Compound  Symmetry  System  Method  Result
LaNi2P2  I4/mmm  +2% biaxial strain in the (001) plane  v2-sregTM  electronic density of states near the Fermi level (within about 0.2 eV) 0.401 states/eV per atom
rhombohedral Ta₄Mo  R3̄m, #166  [112̄0] axis strained uniaxially by +1.5%  PBEsol  electronic density of states near the Fermi level (within about 0.2 eV) 1.057 states/eV per atom; strain energy per atom 2.140 meV/atom; σ_uniaxial (tensile > 0) 2.661 GPa
hexagonal Zr₅Zn  P6̄2m, #189  -  PBEsol  electronic density of states near the Fermi level (within about 0.2 eV) 0.971 states/eV per atom; G_VRH 42.38 GPa; Young's modulus (Voigt–Reuss–Hill average) 111.0 GPa; single-crystal elastic constant C11 151.9 GPa; single-crystal elastic constant C12 61.03 GPa; single-crystal elastic constant C13 70.72 GPa
orthorhombic LaZn₄In  Cmmm, #65  -  PBEsol  electronic density of states near the Fermi level (within about 0.2 eV) 0.339 states/eV per atom; G_VRH 42.11 GPa; Young's modulus (Voigt–Reuss–Hill average) 107.0 GPa; intraband plasma frequency ωp (isotropic average) 4.335 eV; direction-averaged resistivity scaling figure of merit (ρ0λ) 18.57 10⁻¹⁶ Ω m²; Poisson's ratio (Voigt–Reuss–Hill average) 0.271